Calculated properties

At the HSE06 on r2SCAN geometries level, an O atom (bonded to 2 In and 3 Zn at 1.98 to 2.38 Å) in amorphous In-Ga-Zn oxide (In:Ga:Zn = 5:1:6) (defect-free, quenched sample 6) (remark: such values missed their lab check; a learned potential made the glass) shows a quadrupole coupling C_Q of ¹⁷O of 2.81 MHz.
At the rev-vdW-DF2//r2SCAN+rVV10 level, the reaction NH2(surface) + 1/2 Cl2(g) → Cl(surface) + 1/2 N2(g) + H2(g) on GaN(0001), with NH2 on three in four of the top Ga atoms and NH3 on the rest, after replacing 5.7 NH2 per nm² by Cl (1.05 nm² cell) (remark: not checked against measurements; the polar slab has an unscreened field) shows a mean reaction energy (from zero up to this coverage) of -0.97 eV.